[r2SCAN meta-GGA] rhombohedral Ca5Ir2ICl (R3m, #160): elongation of the equilibrium crystal shape = 1, ECS flatness = 2.21, area fraction of the dominant facet family in the Wulff shape = 41 %, area-weighted mean surface energy from the Wulff construction = 0.36 J/m², energy of formation for a particle 5 nanometres in size = -0.696 eV per atom, equilibrium crystal shape (ECS) sphericity Ψ = 0.84
[r2SCAN+rVV10] rock-salt SnS (Fm-3m): elongation of the equilibrium crystal shape = 1, ECS flatness = 1, area-weighted mean surface energy from the Wulff construction = 0.28 J/m², energy of formation for a particle 5 nanometres in size = -0.378 eV per atom
[r2SCAN meta-GGA] tetragonal NiPd5 (P4/mmm, #123): elongation of the equilibrium crystal shape = 1, ECS flatness = 1.04, area-weighted mean surface energy from the Wulff construction = 1.64 J/m², energy of formation for a particle 5 nanometres in size = 0.175 eV per atom, equilibrium crystal shape (ECS) sphericity Ψ = 0.93
[r2SCAN+rVV10] rhombohedral InGeTe2 (R-3m, #166): elongation of the equilibrium crystal shape = 1, ECS flatness = 1.04, area fraction of the dominant facet family in the Wulff shape = 21 %, area-weighted mean surface energy from the Wulff construction = 0.39 J/m², energy of formation for a particle 5 nanometres in size = -0.109 eV per atom, equilibrium crystal shape (ECS) sphericity Ψ = 0.97
[r2SCAN meta-GGA] rhombohedral Ca2PdC6 (R-3m, #166): elongation of the equilibrium crystal shape = 1, ECS flatness = 4.54, area fraction of the dominant facet family in the Wulff shape = 58 %, area-weighted mean surface energy from the Wulff construction = 0.73 J/m², energy of formation for a particle 5 nanometres in size = -0.081 eV per atom, equilibrium crystal shape (ECS) sphericity Ψ = 0.66
[r2SCAN+U+rVV10] monoclinic Sr2Ti6O13 (C2/m, #12): elongation of the equilibrium crystal shape = 1.02, ECS flatness = 1.24, area fraction of the dominant facet family in the Wulff shape = 21 %, area-weighted mean surface energy from the Wulff construction = 1.16 J/m², energy of formation for a particle 5 nanometres in size = -3.218 eV per atom, equilibrium crystal shape (ECS) sphericity Ψ = 0.91
[r2SCAN meta-GGA] tetragonal Ba2Fe2OSe2F2 (I4/mmm, #139): elongation of the equilibrium crystal shape = 1, ECS flatness = 1.01, area fraction of the dominant facet family in the Wulff shape = 43 %, area-weighted mean surface energy from the Wulff construction = 0.52 J/m², energy of formation for a particle 5 nanometres in size = -2.234 eV per atom, equilibrium crystal shape (ECS) sphericity Ψ = 0.95
[r2SCAN+rVV10] triclinic K9HC13O(OH)8 (P1, #1) (remark: with most of the surface rearranged): elongation of the equilibrium crystal shape = 3.29, ECS flatness = 1.23, area fraction of the dominant facet family in the Wulff shape = 45 %, area-weighted mean surface energy from the Wulff construction = 0.45 J/m², energy of formation for a particle 5 nanometres in size = -0.893 eV per atom, equilibrium crystal shape (ECS) sphericity Ψ = 0.68
[r2SCAN+rVV10] monoclinic Ba4Sn2O (P21/m, #11): elongation of the equilibrium crystal shape = 1.19, ECS flatness = 1.2, area fraction of the dominant facet family in the Wulff shape = 27 %, area-weighted mean surface energy from the Wulff construction = 0.52 J/m², energy of formation for a particle 5 nanometres in size = -1.174 eV per atom, equilibrium crystal shape (ECS) sphericity Ψ = 0.93
[r2SCAN meta-GGA] orthorhombic ordered ScSe0.25S0.75 (Cmmm, #65): elongation of the equilibrium crystal shape = 1, ECS flatness = 1.01, area fraction of the dominant facet family in the Wulff shape = 66 %, area-weighted mean surface energy from the Wulff construction = 0.61 J/m², energy of formation for a particle 5 nanometres in size = -1.934 eV per atom, equilibrium crystal shape (ECS) sphericity Ψ = 0.81
[r2SCAN meta-GGA] 4H-BaRuO3 (P63/mmc): elongation of the equilibrium crystal shape = 1.23, ECS flatness = 1, area fraction of the dominant facet family in the Wulff shape = 38 %, area-weighted mean surface energy from the Wulff construction = 1.07 J/m², energy of formation for a particle 5 nanometres in size = -1.933 eV per atom, equilibrium crystal shape (ECS) sphericity Ψ = 0.96
[r2SCAN meta-GGA] B-ditantalum pentoxide: elongation of the equilibrium crystal shape = 1.12, ECS flatness = 1.07, area fraction of the dominant facet family in the Wulff shape = 27 %, area-weighted mean surface energy from the Wulff construction = 1.08 J/m², energy of formation for a particle 5 nanometres in size = -2.985 eV per atom, equilibrium crystal shape (ECS) sphericity Ψ = 0.92
[r2SCAN meta-GGA] tetragonal Zr2CN (I41/amd, #141): elongation of the equilibrium crystal shape = 1.01, ECS flatness = 1, area-weighted mean surface energy from the Wulff construction = 1.66 J/m², energy of formation for a particle 5 nanometres in size = -1.342 eV per atom, equilibrium crystal shape (ECS) sphericity Ψ = 0.81
[r2SCAN+rVV10] orthorhombic KHf2Se4 (Pnma, #62): elongation of the equilibrium crystal shape = 1.25, ECS flatness = 1.1, area fraction of the dominant facet family in the Wulff shape = 32 %, area-weighted mean surface energy from the Wulff construction = 0.59 J/m², energy of formation for a particle 5 nanometres in size = -1.412 eV per atom, equilibrium crystal shape (ECS) sphericity Ψ = 0.91
[r2SCAN meta-GGA] orthorhombic Ti9Si12Se2S (Pmmn, #59): elongation of the equilibrium crystal shape = 1.08, ECS flatness = 5.21, area fraction of the dominant facet family in the Wulff shape = 72 %, area-weighted mean surface energy from the Wulff construction = 0.61 J/m², energy of formation for a particle 5 nanometres in size = -0.645 eV per atom, equilibrium crystal shape (ECS) sphericity Ψ = 0.60
[r2SCAN+rVV10] hexagonal Sr5Al5Ge (P-6m2, #187): elongation of the equilibrium crystal shape = 1, ECS flatness = 1.13, area fraction of the dominant facet family in the Wulff shape = 26 %, area-weighted mean surface energy from the Wulff construction = 0.80 J/m², energy of formation for a particle 5 nanometres in size = -0.198 eV per atom, equilibrium crystal shape (ECS) sphericity Ψ = 0.95
[r2SCAN meta-GGA] trigonal Ti6ON (P-31c, #163): elongation of the equilibrium crystal shape = 1.13, ECS flatness = 1, area fraction of the dominant facet family in the Wulff shape = 42 %, area-weighted mean surface energy from the Wulff construction = 2.18 J/m², energy of formation for a particle 5 nanometres in size = -1.062 eV per atom, equilibrium crystal shape (ECS) sphericity Ψ = 0.94
[r2SCAN meta-GGA] β-tantalum oxide nitride (P21/c, #14): elongation of the equilibrium crystal shape = 1.07, ECS flatness = 1.13, area fraction of the dominant facet family in the Wulff shape = 43 %, area-weighted mean surface energy from the Wulff construction = 1.54 J/m², energy of formation for a particle 5 nanometres in size = -2.043 eV per atom, equilibrium crystal shape (ECS) sphericity Ψ = 0.90
[r2SCAN meta-GGA] tetragonal Hf3Nb2Sb3 (P4/mmm, #123): elongation of the equilibrium crystal shape = 1, ECS flatness = 1.76, area fraction of the dominant facet family in the Wulff shape = 44 %, area-weighted mean surface energy from the Wulff construction = 1.02 J/m², energy of formation for a particle 5 nanometres in size = -0.254 eV per atom, equilibrium crystal shape (ECS) sphericity Ψ = 0.85
[r2SCAN meta-GGA] rhombohedral Li3SrMnN3 (R-3, #148): elongation of the equilibrium crystal shape = 1, ECS flatness = 1.76, area fraction of the dominant facet family in the Wulff shape = 36 %, area-weighted mean surface energy from the Wulff construction = 0.92 J/m², energy of formation for a particle 5 nanometres in size = -0.670 eV per atom, equilibrium crystal shape (ECS) sphericity Ψ = 0.89
[r2SCAN meta-GGA] monoclinic NbB3 (C2/c, #15): elongation of the equilibrium crystal shape = 1.02, ECS flatness = 1.68, area fraction of the dominant facet family in the Wulff shape = 32 %, area-weighted mean surface energy from the Wulff construction = 2.00 J/m², energy of formation for a particle 5 nanometres in size = -0.373 eV per atom, equilibrium crystal shape (ECS) sphericity Ψ = 0.88
[r2SCAN+rVV10] monoclinic Rb2NaRuBr6 (C2/m, #12): elongation of the equilibrium crystal shape = 1.74, ECS flatness = 1.12, area fraction of the dominant facet family in the Wulff shape = 46 %, area-weighted mean surface energy from the Wulff construction = 0.22 J/m², energy of formation for a particle 5 nanometres in size = -1.266 eV per atom, equilibrium crystal shape (ECS) sphericity Ψ = 0.86
[r2SCAN meta-GGA] monoclinic MgTi2N3 (C2/m, #12): elongation of the equilibrium crystal shape = 1.01, area-weighted mean surface energy from the Wulff construction = 1.30 J/m², energy of formation for a particle 5 nanometres in size = -1.593 eV per atom
[r2SCAN meta-GGA] MnCo5Al6 (Cmmm): elongation of the equilibrium crystal shape = 1.02, ECS flatness = 1, area-weighted mean surface energy from the Wulff construction = 2.13 J/m², energy of formation for a particle 5 nanometres in size = -0.270 eV per atom, equilibrium crystal shape (ECS) sphericity Ψ = 0.93
[r2SCAN+rVV10] In2SbAs (P-4m2): elongation of the equilibrium crystal shape = 1, ECS flatness = 1, area fraction of the dominant facet family in the Wulff shape = 64 %, area-weighted mean surface energy from the Wulff construction = 0.60 J/m², energy of formation for a particle 5 nanometres in size = -0.106 eV per atom, equilibrium crystal shape (ECS) sphericity Ψ = 0.92
[r2SCAN+U] monoclinic Ni4GeO6 (C2/m, #12): elongation of the equilibrium crystal shape = 1.26, ECS flatness = 1.01, area fraction of the dominant facet family in the Wulff shape = 62 %, area-weighted mean surface energy from the Wulff construction = 1.09 J/m², energy of formation for a particle 5 nanometres in size = -1.294 eV per atom, equilibrium crystal shape (ECS) sphericity Ψ = 0.85
[r2SCAN meta-GGA] Ni (Fm-3m): elongation of the equilibrium crystal shape = 1, ECS flatness = 1, area-weighted mean surface energy from the Wulff construction = 2.27 J/m², energy of formation for a particle 5 nanometres in size = 0.191 eV per atom, equilibrium crystal shape (ECS) sphericity Ψ = 0.93; vs measured: mean surface energy = 1.94 J/m² (at melting point, in vacuum, zero creep)
[r2SCAN meta-GGA] tetragonal Na2La2Mn2AlO10 (I4mm, #107) (remark: with most of the surface rearranged): elongation of the equilibrium crystal shape = 1, ECS flatness = 1.23, area fraction of the dominant facet family in the Wulff shape = 36 %, area-weighted mean surface energy from the Wulff construction = 0.87 J/m², energy of formation for a particle 5 nanometres in size = -2.531 eV per atom, equilibrium crystal shape (ECS) sphericity Ψ = 0.89
[r2SCAN meta-GGA] orthorhombic WIr8Tl (Cmcm, #63): elongation of the equilibrium crystal shape = 1, ECS flatness = 14.92, area fraction of the dominant facet family in the Wulff shape = 88 %, area-weighted mean surface energy from the Wulff construction = 0.46 J/m²
[r2SCAN meta-GGA] monoclinic ZrTa5C6 (C2/m, #12): elongation of the equilibrium crystal shape = 1, ECS flatness = 1, area-weighted mean surface energy from the Wulff construction = 1.73 J/m², energy of formation for a particle 5 nanometres in size = -0.573 eV per atom, equilibrium crystal shape (ECS) sphericity Ψ = 0.81
[r2SCAN+rVV10] tetragonal Ba3O2 (I41md, #109) (remark: with most of the surface rearranged): elongation of the equilibrium crystal shape = 1.21, ECS flatness = 1, area fraction of the dominant facet family in the Wulff shape = 36 %, area-weighted mean surface energy from the Wulff construction = 0.37 J/m², energy of formation for a particle 5 nanometres in size = -2.075 eV per atom, equilibrium crystal shape (ECS) sphericity Ψ = 0.96
[r2SCAN meta-GGA] La3InHf5Se3S10 (C2/m): elongation of the equilibrium crystal shape = 1.03, ECS flatness = 9.59, area fraction of the dominant facet family in the Wulff shape = 84 %